We ran RPBE//r2SCAN+rVV10 on the etch step *Y + *OH + HF(g) → *Y-F + H2O(g) (HF turning OH into H2O; once the site has reacted with 1 HF) on bare (111) surface of cubic bixbyite Y₂O₃ (1.94 nm² slab model) (remark: not checked against measurements; a higher saddle may lie on the way; the barrier may be largely the molecule's release from another site) and found that its energy barrier from the adsorbed reactants to the transition state is 1.03 eV, its transition-state energy relative to the separated reactants is 0.26 eV and its Ea,rev (from adsorbed products) is 1.29 eV. We ran ωB97M-V//r2SCAN+rVV10 on the reaction O-Mn(C5H5)* + H2O + H2O → O-Mn(OH)* + CpH + H2O (co-reactant's ligand exchange; following O-H* + MnCp2 → O-Mn(C5H5)* + CpH; the grafted Mn is bonded to one O and one OH of the surface) on silanol-terminated SiO₂(101) in the α-cristobalite structure, αOH = 4.9 OH/nm² (single silanols only) (lateral cell area of 1.63 nm²) (remark: r2SCAN+rVV10 missed its lab check on barriers; a higher saddle may lie on the way; a second program differs on some of this step's energies; the reference surface isn't in its lowest form; the reference surface relaxed to a lower form) and found that its activation barrier from the adsorbed state is 1.60 eV, its transition-state energy relative to the separated reactants is -0.07 eV, its Ea,rev (from adsorbed products) is 0.88 eV and its overall kinetic barrier for reaction and desorption (largest cumulative climb between any state and a later one) is 1.88 eV. We ran HSE06-D3(BJ)//r2SCAN+rVV10 on the reaction SiHCl* → SiH* + Cl* (decomposition of an adsorbed fragment; the group's Cl moves to a surface Ge atom that is two bonds from its site) bridging the two atoms of one dimer (Ge and Ge) on otherwise clean Si(001)-2×1 with a top layer of Ge (lateral cell size 2.36 nm²) (remark: r2SCAN+rVV10 missed its lab check on barriers; other bonds change too) and found that its reaction barrier is 1.14 eV and its energy barrier in the reverse direction is 0.61 eV. When the reaction Ge-H* + ZnEt2 → Ge-Et* + ZnHEt (ligand's swap with surface hydrogen) on Ge(100)-(2×1) with H-Ge-Ge-H surface dimers (lateral cell area of 1.28 nm²) is calculated with HSE06-D3(BJ)//r2SCAN+rVV10 (remark: not checked against measurements), the activation barrier from the adsorbed state is 1.48 eV, the transition-state energy relative to the separated reactants is 0.79 eV, the Ea,rev (from adsorbed products) is 1.62 eV and the overall kinetic barrier for reaction and desorption (largest cumulative climb between any state and a later one) is 1.48 eV. When the reaction Si-H + CH3OH → Si-OCH3 + H2 of one molecule with one Si-H bond in a-Si:H (10% H, H₁₂Si₁₀₈ cell) (one 1.5 Å Si–H bond picked for a low transition state, attacked Si bonded to H at 1.50 Å and Si at 2.32, 2.36 and 2.37 Å, leaving H bonded to 1 Si) is calculated with rev-vdW-DF2 on r2SCAN+rVV10 geometries (remark: barely checked against measurements; a learned potential made the glass; other bonds change too; probably about 0.2 eV too low, to judge by coupled cluster on molecules; includes the molecule's move from another atom, where it may react more easily), the energy barrier relative to the most stable pre-reaction complex at the bond is 1.46 eV. When the reaction Si-N + H2S → Si-SH + H-N of one molecule with one Si-N bond in H-containing amorphous SiOCN (11 at.% H, simulated as Si₄₀O₄₀N₁₈C₁₀H₁₄) (for the bond with the lowest-lying transition state identified) is calculated with r2SCAN on r2SCAN+rVV10 geometries (remark: barely checked against measurements; the glass is a bond-switching model; probably about 0.2 eV too low, to judge by coupled cluster on molecules; the attacked bond doesn't fully break), the energy barrier relative to the most stable pre-reaction complex at the bond is 0.69 eV. We ran rev-vdW-DF2//r2SCAN+rVV10 on the etch step (*Si)2(*SiH)Si(NH2) + HBr(g) → (*Si)2SiBr(NH2) + *SiH2 (HBr breaking the Si-Si dimer bond) on Si(100)-(2×1) surface with one NH₂ and one H per dimer (all NH₂ on the same side of the dimer row) (1.18 nm² slab model) (remark: r2SCAN+rVV10 missed its lab check on barriers; a higher saddle may lie on the way; a proton is already shared or passed in the adsorbed state) and found that its energy barrier from the adsorbed reactants to the transition state is 1.35 eV. When the reaction O-H* + SiH2Cl2 → O-SiH2Cl* + HCl (first ligand exchange) on monoclinic ZrO₂(1̄11) with a bridging hydroxyl coverage of 4.5 OH/nm² (lateral cell area of 1.33 nm²) is calculated with RPBE//r2SCAN+rVV10 (remark: r2SCAN+rVV10 missed its lab check on barriers; a higher saddle may lie on the way; the saddle covers only part of the step), the activation barrier from the adsorbed state is 0.26 eV, the transition-state energy relative to the separated reactants is -0.06 eV and the overall kinetic barrier for reaction and desorption (largest cumulative climb between any state and a later one) is 0.84 eV. When the etch step *Sn + *OH + HCl(g) + H2O(g) → *Sn-Cl + H2O(g) + H2O(g) (HCl turning OH into H2O, with H2O as the proton's relay) on hydroxylated rutile SnO2(110), with 4.7 terminal OH and 4.7 bridging OH per nm² (1.29 nm² slab model) is calculated with rev-vdW-DF2//r2SCAN+rVV10 (remark: not checked against measurements; a barrierless path may exist; may be too low, as electrons may enter the slab's coarsely sampled conduction band; sensitive to the slab's thickness), the energy barrier from the adsorbed reactants to the transition state is 0.55 eV. We ran RPBE//r2SCAN+rVV10 on the etch step (*F)(*NH)AlF2 → the surface without it + AlF3(g) (AlF3 leaving; once the site has reacted with 3 HF) on clean AlN(101̄0) surface (0.93 nm² slab model) (remark: not checked against measurements; a higher saddle may lie on the way; it's only for a move to another site; the saddle may be that of another motion) and found that its Ea from an intermediate is 0.15 eV, its Ea,rev (from adsorbed products) is 0.24 eV and its overall barrier height (greatest energy of any state above any preceding one, desorption steps included) is 2.98 eV. We ran ωB97M-V//r2SCAN+rVV10 with a CCSD(T) cluster correction on the ligand transfer F* + AlCl(CH3)2 → Cl* + AlF(CH3)2, which hands Cl to a top Si atom (originally bonded to 3 N and 1 F) on β-Si3N4(0001) with 6.0 F and 6.0 NH per nm² (1.50 nm² cell) (remark: r2SCAN+rVV10 missed its lab check on barriers; a higher saddle may lie on the way) and found that its intrinsic activation energy (relative to the adsorbed reactant) is 1.67 eV, its transition-state energy relative to the separated reactants is 0.76 eV and its overall barrier height with desorption, max(Ej − Ei) for state j after state i is 1.67 eV. When the etch step *OH + *OH → *O + H2O(g) (H2O forming from OH and a neighbouring OH; once the site has reacted with 2 HCl) on bare rutile GeO2(110) (1.07 nm² cell) is calculated with rev-vdW-DF2//r2SCAN+rVV10 (remark: not checked against measurements; sensitive to the slab's thickness; the initial surface may have a lower form), the activation energy barrier is 2.07 eV and the Ea,rev (from adsorbed products) is 0.78 eV. When the reaction H2S → SH* + H* (dissociative adsorption) on bare InAs(110) (1.57 nm² cell) is calculated with r2SCAN+rVV10 (remark: this method missed its lab check on barriers), the activation barrier from the adsorbed state is 0.88 eV, the transition-state energy relative to the separated reactants is 0.09 eV and the reverse reaction barrier measured from an intermediate is 0.18 eV. We ran HSE06-D3(BJ)//r2SCAN+rVV10 on the etch step (*NH)2(*O)SiF + HF(g) → (*NH)2SiF2 + *OH (HF breaking the Si-O back bond) on amorphous Si₂N₂O surface with 1.7 NH₂/nm², 3.4 OH/nm² and 3.4 NH/nm² (Si–F = 1.59 Å, Si–O = 1.64 Å and Si–N = 1.69/1.71 Å at the reacting Si before scission of its 1.64 Å bond, 1.18 nm² supercell) (remark: r2SCAN+rVV10 missed its lab check on barriers; a higher saddle may lie on the way; its edge-sharing tetrahedra may be unusually reactive; one patch of a glass that a learned potential made; one site of one small amorphous model; the surface is metastable, as it has a lower form) and found that its energy barrier from the adsorbed reactants to the transition state is 1.95 eV. When the reaction Si-O + HBr → Si-Br + H-O of one molecule with one Si-O bond in HfSiO₄ glass (single site chosen for a low-energy TS and product: bond length 1.6 Å, Si under attack bound to 4 O, departing O bound to 2 Si with a bond angle of 130°) is calculated with PBE0-D3(BJ) on r2SCAN+rVV10 geometries (remark: barely checked against measurements; a learned potential made the glass; other bonds change too; probably about 0.2 eV too low, to judge by coupled cluster on molecules; the search is unsure in glasses with a metal; the highest of 2 saddles; includes the molecule's move from another atom, where it may react more easily; the attacked bond doesn't fully break; a higher saddle may lie on the way), the energy barrier relative to the most stable pre-reaction complex at the bond is 0.18 eV. When the reaction SiH2(g) + CH3* → CH2(SiH3)* (insertion in a surface bond) at a surface Si atom on 4H-SiC(112̄0) with all other surface sites terminated by H (with H bonded to a neighboring C, cell area 1.07 nm²) is calculated with HSE06-D3(BJ)//r2SCAN+rVV10 with a CCSD(T) cluster correction (remark: not checked against measurements), the Ea (from the adsorbed state) is 0.89 eV, the transition-state energy relative to the separated reactants is 0.51 eV and the energy barrier in the reverse direction is 3.14 eV. We ran r2SCAN+rVV10 on the reaction TiCl4 → TiCl3* + Cl* (dissociative adsorption) on non-crystalline InGaZnO₄ with an adsorbate-free surface (lateral cell size 1.16 nm²) (remark: this method missed its lab check on barriers; a lower path may exist; one patch of a glass that a learned potential made) and found that its Ea (from the adsorbed state) is 0.39 eV, its transition-state energy relative to the separated reactants is -2.83 eV and its energy barrier in the reverse direction is 0.37 eV. When the reaction CH3* + H* → CH4(g) (recombinative desorption) at two bonded surface atoms (In-CH3 and As-H) on otherwise clean (110)-oriented GaAs surface (lateral cell area of 1.35 nm²) is calculated with rev-vdW-DF2//r2SCAN+rVV10 (remark: r2SCAN+rVV10 missed its lab check on barriers; a higher saddle may lie on the way), the activation energy barrier (Ea) is 1.48 eV and the Ea,rev (from adsorbed products) is 2.12 eV. We ran rev-vdW-DF2//r2SCAN+rVV10 on the reaction AlMe3 → AlMe2* + Me* (dissociative adsorption) on clean (111) surface of Ni (lateral cell area of 0.83 nm²) (remark: r2SCAN+rVV10 missed its lab check on barriers; a lower path may exist) and found that its activation barrier from the adsorbed state is 0.01 eV, its transition-state energy relative to the separated reactants is -1.43 eV and its reverse barrier height Eb,rev is 0.37 eV. We ran r2SCAN+rVV10 on the reaction C2H5* → H* + C2H4(g) (β-hydride elimination; the group's β H atom goes to the In atom that bore the alkyl) at two neighbouring top atoms (In-C2H5 and In-H) on H-terminated InN(0001) apart from the reaction site (H coverage of 3/4 monolayer, surface supercell of 1.30 nm²) (remark: not checked against measurements) and found that its activation energy barrier (Ea) is 1.11 eV, its reverse reaction barrier measured from an intermediate is 1.05 eV and its overall kinetic barrier for reaction and desorption (largest cumulative climb between any state and a later one) is 1.57 eV. We ran RPBE//r2SCAN+rVV10 on the reaction N2H4 → NHNH2* + H* (dissociative adsorption) on clean (100) surface of Cu (lateral cell area of 1.01 nm²) (remark: r2SCAN+rVV10 missed its lab check on barriers) and found that its activation barrier from the adsorbed state is 1.17 eV, its transition-state energy relative to the separated reactants is 0.97 eV and its reverse barrier height Eb,rev is 0.91 eV. When the reaction O-H* + Ni(acac)2 → O-Ni(acac)* + Hacac (first ligand exchange) on hydroxylated alpha-Al₂O₃ (0001) surface with 15.3 bridging OH groups per square nanometre (lateral cell area of 1.37 nm²) is calculated with RPBE//r2SCAN+rVV10 (remark: r2SCAN+rVV10 missed its lab check on barriers; a spin crossing wasn't calculated; a structure isn't fully relaxed), the activation barrier from the adsorbed state is 1.63 eV and the overall kinetic barrier for reaction and desorption (largest cumulative climb between any state and a later one) is 2.18 eV. We ran r2SCAN+rVV10 on the etch step COF2(g) → COF (on 1 O) + F (on 1 W) (COF2 breaking its C-F bond) on bare m-WO₃(001) surface (A = 1.08 nm² per surface cell) (remark: not checked against measurements) and found that its intrinsic activation energy (relative to the adsorbed reactant) is 1.04 eV, its transition-state energy relative to the separated reactants is 0.23 eV, its transition-state energy relative to the final state, ETS − EFS is 0.93 eV and its highest overall barrier between any state and a later state on the energy profile is 1.04 eV. When the reaction PH3(g) + CH3* → PH2* + CH4(g) (exchange with a surface group; the molecule's H atom bonds to the surface group's C atom, and the rest of the molecule stays on the surface) at a surface Ga atom on otherwise clean (110)-oriented GaSb surface (neighbouring Sb site occupied by H, cell area 1.58 nm²) is calculated with r2SCAN+rVV10 (remark: not checked against measurements), the activation barrier from the adsorbed state is 1.25 eV, the transition-state energy relative to the separated reactants is 0.39 eV and the Ea,rev (from adsorbed products) is 1.35 eV. We ran RPBE//r2SCAN+rVV10 on the reaction C2H5* + H* → C2H6(g) (recombinative desorption) at two neighbouring top atoms (N-C2H5 and N-H) on otherwise H-covered GaN(000-1) (H on three top atoms in four, 1.05 nm² cell) (remark: r2SCAN+rVV10 missed its lab check on barriers; a spin crossing wasn't calculated; its electronic state is in doubt) and found that its activation energy barrier (Ea) is 3.51 eV and its Ea,rev (from adsorbed products) is 0.33 eV. We ran HSE06-D3(BJ)//r2SCAN+rVV10 on the ligand transfer F* + SiHCl(CH3)2 → H* + SiFCl(CH3)2, which hands H to a top Li atom (originally bonded to 5 F) on LiF (100) surface (A = 1.18 nm² per surface cell) (remark: r2SCAN+rVV10 missed its lab check on barriers; a lower path may exist; a surface atom is also pulled from its site; the saddle may be that of another motion) and found that its intrinsic activation energy (relative to the adsorbed reactant) is 2.80 eV, its transition-state energy relative to the separated reactants is 2.24 eV and its reverse activation barrier relative to the adsorbed products is 0.14 eV. When the ligand transfer F* + AlCl(CH3)2 → CH3* + AlFCl(CH3), which hands CH3 to the added Al atom (originally bonded to 5 F; already with 1 CH3 in place of as many F) on α-AlF₃(011̄2) + 1 AlF₃ (A = 1.92 nm² per surface cell) is calculated with rev-vdW-DF2//r2SCAN+rVV10 (remark: r2SCAN+rVV10 missed its lab check on barriers; a higher saddle may lie on the way; a lower path may exist; the barrier may be largely the molecule's release from another site; the saddle covers only part of the step), the intrinsic activation energy (relative to the adsorbed reactant) is 1.55 eV, the transition-state energy relative to the separated reactants is -0.39 eV, the reverse activation barrier relative to the adsorbed products is 1.95 eV and the overall barrier height with desorption, max(Ej − Ei) for state j after state i is 2.62 eV. When the reaction O-H* + InMe3 → O-InMe2* + CH4 (first ligand exchange) on hydroxylated monoclinic HfO₂(1̄11) with 2.3×10¹⁴ cm⁻² terminal and 2.3×10¹⁴ cm⁻² bridging OH groups (lateral cell area of 1.31 nm²) is calculated with RPBE//r2SCAN+rVV10 (remark: r2SCAN+rVV10 missed its lab check on barriers), the activation barrier from the adsorbed state is 0.77 eV, the transition-state energy relative to the separated reactants is 1.10 eV, the Ea,rev (from adsorbed products) is 1.76 eV and the overall kinetic barrier for reaction and desorption (largest cumulative climb between any state and a later one) is 1.10 eV. When the ligand transfer F* + SiHCl(CH3)2 → H* + SiFCl(CH3)2, which hands H to a top Al atom (originally bonded to 4 F and 2 O) on glassy AlOF (A = 1.39 nm² per surface cell) is calculated with HSE06-D3(BJ)//r2SCAN+rVV10 (remark: r2SCAN+rVV10 missed its lab check on barriers; a lower path may exist; one site of one small amorphous model; the barrier may be largely the molecule's release from another site; the starting site has a lower form), the intrinsic activation energy (relative to the adsorbed reactant) is 1.86 eV, the transition-state energy relative to the separated reactants is 0.93 eV and the reverse activation barrier relative to the adsorbed products is 0.33 eV. We ran RPBE//r2SCAN+rVV10 on the etch step *ZnCl + HCl(g) → *ZnCl-Cl + H (on 1 S) (HCl splitting its H-Cl bond; once the site has reacted with 1 HCl) on bare cubic zinc-blende ZnS(110) (A = 1.22 nm² per surface cell) (remark: not checked against measurements; a barrierless path may exist; a higher saddle may lie on the way; the saddle covers only a later part of the step) and found that its intrinsic activation energy (relative to the adsorbed reactant) is 0.49 eV and its transition-state energy relative to the separated reactants is 0.34 eV. We ran r2SCAN+rVV10 on the etch step CF3I(g) → CF3 (on 2 Mg and 1 O) + I (on 2 Mg), with the surface's Mg-O parted (CF3I breaking its C-I bond) on clean MgO(100) surface (1.41 nm² slab model) (remark: not checked against measurements; a lower path may exist) and found that its energy barrier from the adsorbed reactants to the transition state is 2.12 eV, its transition-state energy relative to the separated reactants is 1.67 eV, its back-reaction barrier is 3.34 eV and its overall barrier height (largest energy of any state relative to any preceding state) is 2.12 eV.